* Ti2Ni-type RhHf2, neutral Rh vacancy, 24-atom cell: HISS electronic density of states near the Fermi level (within about 0.4 eV) 0.432 states/eV per atom
* SnZrHf (P31m, trigonal), substitutional Nb impurity at the Hf site, 1 in 9: HSE06 hybrid DFT electronic density of states near the Fermi level (within about 0.4 eV) 0.387 states/eV per atom